{"formula": "β-dialuminium titanium pentaoxide", "case": "Cl substituting for O, 8f site at (0, 0.04, 0.62), most favorable growth conditions for the defect", "xc": "r2SCAN with HSE06 band edges", "formation energy with Fermi level at valence band top (charge +1) [eV]": -1.03, "formation energy with Fermi level at valence band top (charge 0) [eV]": 2.84}
{"formula": "Cu2MgSiSe4", "sg": "Pmn2_1", "case": "Al substituting for Mg", "xc": "DFT-HSE06", "zero phonon line (hole capture at charge 0) [eV]": 1.92, "relaxation energy (hole capture at charge 0) [eV]": 0.29, "mean phonon energy (hole capture at charge 0) [meV]": 30, "lower bound on the Huang Rhys factor (hole capture at charge 0)": 9.6, "classical barrier to nonradiative capture (hole capture at charge 0) [eV]": 2.26, "emission peak if radiative (hole capture at charge 0) [eV]": 1.63}
{"formula": "LaAu3Ge", "sg": "Cm", "case": "(10-1)-oriented surface, Ge-terminated, with La beneath", "xc": "DFT-r2SCAN", "work function [eV]": 4.20}
{"formula": "RbH2PO2", "sg": "Pnma", "case": "(100) surface, ending in H over RbPO2, from the bulk band edges", "xc": "DFT-HSE06", "ionization potential [eV]": 6.82}
{"formula": "rutile titanium(IV) oxide", "sg": "P4_2/mnm", "case": "Ta diffusing interstitially, +5 charge state", "xc": "DFT-HSE06", "remark": "r2SCAN's barrier changed by -0.34 eV from the smaller supercell to the larger, so it may not be converged in the cell's size; In r2SCAN another form that isn't compact lies up to 0.2 eV below the one that the barrier counts from", "migration barrier (within the (0 0 1) plane) [eV]": 1.30}
{"formula": "LaSi2P6", "sg": "Cmc21", "case": "P vacancy, site 4a at 0 0.08 0.72", "xc": "r2SCAN with HSE06 band edges", "transition level above valence band (+1/-1) [eV]": 0.69, "transition level below conduction band (+1/-1) [eV]": 0.77, "transition level above valence band (-1/-2) [eV]": 0.70, "transition level below conduction band (-1/-2) [eV]": 0.75, "transition level above valence band (-2/-3) [eV]": 1.14, "transition level below conduction band (-2/-3) [eV]": 0.32}
{"formula": "Mg6SnO8", "sg": "Fm-3m", "case": "(100)-oriented surface, Mg2SnO4-terminated, with O beneath, from the bulk band edges", "xc": "DFT-HSE06", "electron affinity [eV]": 0.94}
{"formula": "NiAs-type manganese monoantimonide", "case": "(0001)-oriented surface, terminated by a half layer of Mn, with Sb beneath", "xc": "DFT-r2SCAN", "work function [eV]": 3.78}